First-principles data

[r²SCAN] CaH(NH2) (No. 59): density = 1.50 g/cm³, energy above competing phases = 55 meV/atom, cohesive energy = 3.40 eV/atom
[r²SCAN] MnFeO3 (No. 8): volume = 13.0 Å³/atom
[r²SCAN] AgInTeSe (No. 24): energy of formation = -0.44 eV/atom
[GGA-PBE] NbVF6 (No. 87): density = 3.28 g/cm³, energy above competing phases = 44 meV/atom, cohesive energy = 5.24 eV/atom
[r²SCAN] Mg3SiS4Br2 (No. 62): volume = 21.8 Å³/atom
[r2SCAN+rVV10] NaNi3CoO8 (No. 164): net moment = 0.00 μB/atom
[r²SCAN] Li3La3TlIn2 (No. 189): energy of formation = -0.43 eV/atom
[r2SCAN+rVV10] MoOCl3 (No. 113): net moment = 0.00 μB/atom
[r2SCANh] Cd2AlPN4 (No. 82): volume = 11.9 Å³/atom
[r²SCAN] Ca2Sc2CAs2 (I4/mmm): volume = 21.0 Å³/atom
[r²SCAN] Ag6PdCl8 (Fm-3m): net moment = 0.00 μB/atom
[r2SCAN+U] MnSbO3 (No. 62) (remark: the magnetic order is undecided): net moment = 0.00 μB/atom
[rev-vdW-DF2] SbSeI (Pnma): net moment = 0.00 μB/atom
[HSE] RbAgHgTe2 (No. 62): calculated least direct gap = 0.62 eV
[G0W0@r2SCAN, before the exciton] Li2BaSnS4 (I-42m): calculated band gap by G0W0, before the exciton = 4.33 eV
[PBEsol+U+V (U and V by linear response)] ilmenite-type CoTiO3, element: Co: band gap by PBEsol+U+V = 4.25 eV; vs experiment: band gap 2.25 eV
[r²SCAN] CuV2O4 (C2/m): largest atomic moment = 1.27 μB, magnetisation = 0.47 T, lead of parallel spins over the best other order = 59 meV per magnetic atom
[GGA-PBE] ScBr3 (No. 148): volume = 36.2 Å³/atom
[r2SCAN+rVV10] RbCrF4 (P4/mmm): net moment = 0.00 μB/atom
[r²SCAN] MgMn3Sb2 (P4/nmm): energy of formation = -0.24 eV/atom
[r2SCAN+U, by a search for non-collinear orders] Fe2O3 (No. 12): net moment with spins free to turn = 0.00 μB per formula unit
[r2SCAN+U fit to orders, Monte Carlo] perovskite RbMnF3: Néel temperature by the fit to orders = 76 K; vs experiment: Néel temperature 83 K (perovskite)
[DD-r2SCANH with spin-orbit coupling] MgZrF6 (No. 225): calculated band gap = 13.51 eV
[r2SCAN+rVV10] K2OsBr6 (No. 139): largest atomic moment = 1.23 μB, magnetisation = 0.00 T